| Compound | Symmetry | System | Method | Remark | Result |
|---|---|---|---|---|---|
| zinc-blende SiGe | - | iridium dopant on a silicon site, atomically ordered alloy, global-minimum geometry for each charge state q | DFT-HSE06 | the same atoms are lower as another defect; the spin is unsure; not checked against measurements | defect level E(0/-1) − Ev, hydrostatic strain with ΔV/V₀ = -1.5% 0.836 eV; defect level E(0/-1) − Ev, hydrostatic strain with ΔV/V₀ = +1.5% 0.847 eV; (0/-1) transition level above the valence band maximum under -2% biaxial (001) in-plane strain, for the lowest-energy orientation 0.649 eV; (0/-1) transition level above the valence band maximum under +2% biaxial (001) in-plane strain, for the lowest-energy orientation 0.597 eV; Fermi level above EV at which the stable charge state changes between 0 and -1, for the lowest-energy defect orientation at -1% strain under uniaxial stress along [110] 0.746 eV; Fermi level above EV at which the stable charge state changes between 0 and -1, for the lowest-energy defect orientation at +1% strain under uniaxial stress along [110] 0.742 eV |
| monoclinic hafnium(IV) oxide | - | gold dopant on a hafnium site, μ_tot(q = 0) = 1 μB, μ_tot(q = -1) = 0 μB | HISS | one charge is never the lowest (negative U); such values missed their lab check | Franck–Condon energy EFC in final charge state 0, from the ground-state geometry of initial charge state -1 1.43 eV; Huang–Rhys factor on the q = 0 potential energy surface, starting from the q = -1 structure 45; effective mode energy in charge state 0, one-dimensional 0/-1 configuration coordinate 28 meV; Franck–Condon energy EFC in final charge state -1, from the ground-state geometry of initial charge state 0 1.54 eV; Huang–Rhys factor on the q = -1 potential energy surface, starting from the q = 0 structure 45; effective mode energy in charge state -1, one-dimensional 0/-1 configuration coordinate 30 meV |
| columbium | Im-3m | migration of the silicon interstitial | DFT-r2SCAN | this method missed its lab check | maximum saddle-point energy along the path, referenced to the guest atom on a substitutional site 2.78 eV |
| clean TiN(100) | - | reaction [C6H5N]H* + Mo(NtBu)2(NMe2)2 → [C6H5N]Mo(NtBu)2(NMe2)* + HNMe2 (Mo(NtBu)2(NMe2)2 = bis(tert-butylimido)bis(dimethylamido)molybdenum) at a full inhibitor layer of aniline (bound by aniline → C6H6N* + ½ H2; 4.5 per nm²), less one molecule per cell,, in-plane cell area 1.78 nm² | r2SCAN+rVV10 | an unconfirmed saddle | Bader charge on the reacting H atom in the transition state 0.48 e; Bader charge on the reacting Mo atom in the transition state 2.23 e |
| moly disilicide | - | [1-10]-oriented step edge on the (110) face, C11b structure, unreconstructed, one layer high, from the vicinal (2 2 -1) surface with terraces 15.6 Å wide, third lowest-energy edge termination in PBEsol at midway chemical potentials, whose least coordinated atom is Mo with 5 neighbours, with 1 fewer Si atom per period than the crystal and its terraces would have, for the Si atom with 9 neighbours within 3.13 Å | DFT-PBEsol | - | atomic shift from the bulk-truncated position perpendicular to the vicinal plane (positive toward the vacuum) 0.12 Å; average bond length change relative to bulk 0.5 % |
| gaseous GaH2(OtBu)⁺ | - | doublet, cation of: (tert-butoxo)dihydridogallium | ωB97X-D3(BJ) | - | zero point energy (ZPE) 3.759 eV |
| one Bi atom on free-standing monolayer 1T-PtS2 with two S vacancies, one in each face and as close as they can be | - | at the transition state for passing through | r2SCAN+rVV10 | - | energy required to deform the sheet 3.51 eV |
| solid Ti(C8H11)2Cl2 (C8H11 has SMILES Cc1c[c-](C)cc1C) | - | molecular solid, C2/c, 2 f.u. per primitive cell | PBE0-D4//rev-vdW-DF2 | the same calculation in rev-vdW-DF2 missed its lab check on differences between like compounds | vibrationless sublimation energy Δ_subE at 0 K 117.1 kJ/mol; enthalpy of sublimation at 298 K, estimated as the static sublimation energy minus 2RT 112.1 kJ/mol; DFT-D4 dispersion term in the electronic sublimation energy 119.6 kJ/mol |
| amorphous In-Ga-Zn-O (In:Ga:Zn = 5:1:6) | - | Zn atom (neighbours O at 1.87, 1.89 and 1.99 Å; nearest metal Zn at 2.66 Å; 2.62 Å from the defect) at an O vacancy (charge +2; the missing O was bonded to 2 In and 2 Zn; nearest metals In at 2.5 Å, Zn at 2.6 Å, Zn at 2.6 Å, Zn at 2.6 Å and In at 2.7 Å) | DFT-r2SCAN | not checked against measurements; a learned potential made the glass; without the cell's charged background, about 0.2 eV higher per unit of positive charge; with the core hole its sign may differ | initial-state Zn 1s core-level binding energy shift relative to the Zn average in the defect-free film 1.05 eV; initial-state chemical shift of the Zn 1s XPS binding energy from the same atom's defect-free value 0.89 eV |
| 4-atom tantalum cluster supported on hydroxylated α-Al2O3(0001) bearing 15.3 bridging OH per square nanometre | - | adsorbed without reacting with the surface | HSE06+D3(BJ)//r2SCAN+rVV10 | the same calculation in r2SCAN+rVV10 missed its lab check; rests on an intact structure that is metastable against reacting with the surface; the flat form isn't level | energy of the heaped or upright form less the flat-lying form -0.61 eV |
| RhAl(110) slab with Al/Rh termination and a NH2 adsorbate layer | - | slab cell with a surface area of 1.01 nm² | rev-vdW-DF2 | not checked against measurements; the surface itself rearranges | E_f per adsorbate at 11.9 nm⁻² (average, referenced to NH3(g) and H2(g)) -0.01 eV; E_f per adsorbate at 13.8 nm⁻² (average, referenced to NH3(g) and H2(g)) 0.09 eV |
| the gas-phase dissociative electron attachment e⁻ + TaOBr → TaO + Br⁻ | - | - | CCSD(T)//ωB97X-D3(BJ) | not checked against measurements; a ground state's spin is unsure | 0 K thermochemical limit for the reaction 0.26 eV |
| the gas-phase ligand exchange Ru(C2H5)Cp(CO)2 + AlH3 → RuH(C2H5)(CO)2 + AlH2Cp | - | - | r2SCAN-D4//ωB97X-D3(BJ) (ωB97X-V for some structures) | not checked against measurements | enthalpy change of the reaction at 298 K 88.0 kJ/mol |
| gaseous HSCH2CH2SH | - | name: 1,2-ethanedithiol | binary-encounter-Bethe (BEB) theory on Hartree-Fock orbitals with an ωB97M-V threshold | not checked against measurements | ionization rate constant Kiz for Maxwellian electrons at Te = 2 eV 4.5e-16 m³/s; ionization rate constant Kiz for Maxwellian electrons at Te = 3 eV 3.3e-15 m³/s; ionization rate constant Kiz for Maxwellian electrons at Te = 5 eV 2e-14 m³/s; ionization rate constant Kiz for Maxwellian electrons at Te = 10 eV 9.7e-14 m³/s |
| restructured a-Si3N4 with NH2 and NH | - | one impact of a neutral 15 eV Ar atom, incidence ⊥ surface, N 1.12 Å off the incident axis at depth 4.2 Å, Si 0.41 Å off it at depth 5.2 Å, slab T = 0 K, depth from the top host atom (+ below, − above) | r2SCAN molecular dynamics | the total energy wasn't well conserved; one trajectory, not a mean; a learned potential made the glass | rise in potential energy 1.3 fs into the simulation -0.01 eV; rise in potential energy 8.8 fs into the simulation 0.05 eV; rise in potential energy 16.3 fs into the simulation 0.24 eV; rise in potential energy 23.8 fs into the simulation 0.50 eV; rise in potential energy 31.3 fs into the simulation 0.77 eV; rise in potential energy 38.8 fs into the simulation 1.63 eV |
| F in place of O in the a-HfO2 stack between Ti3AlC(001) electrodes | - | site coordinated to 1 Al and 2 Hf, 1.8 Å from the electrode's surface plane at interface 1, 7.2×10¹³ cm⁻² | DFT-HSE06 | one site in one model; run without spin | Bader electrons gained by the electrode from the defect 0.28; Q_Bader(F) -0.95 e |